| Compound | Symmetry | Case | Method | Work function [eV] |
|---|---|---|---|---|
| WRe2Os2C2 | P63/mmc | (10-11) surface | DFT-r2SCAN | 5.20 |
| Ti2BC | C2/m, no. 12 | (20-1) surface | DFT-r2SCAN | 3.68 |
| Y2CrNiSi4 | Pmmn, no. 59 | (105) surface | DFT-r2SCAN | 4.05 |
| Ti5CrIn2 | I4/mcm, no. 140 | (100) surface | DFT-r2SCAN | 4.03 |